DFT results

Compound & Symmetry & System & Theory & Remark & Log10 of the diffusivity in m²/s (100 °C) & Log10 of the diffusivity in m²/s (400 °C) & Log10 of the diffusivity in m²/s (800 °C) & Activation energy of diffusion (Arrhenius slope at 400 °C) [eV] & Log10 of the diffusion prefactor D0 in m²/s (400 °C) \\
\hline
Ta2N & P-31m & He migration by the interstitial mechanism, in the fastest direction, within the (001) plane & r²SCAN+rVV10 + harmonic transition-state theory on rescaled r²SCAN geometries and vibrations & not checked against measurements; most of the impurity would be trapped at vacancies, so a measured diffusivity would be lower; reaching this path from the most stable site may cost more & -10.3 & -8.6 & -7.9 & 0.25 & -6.7 \\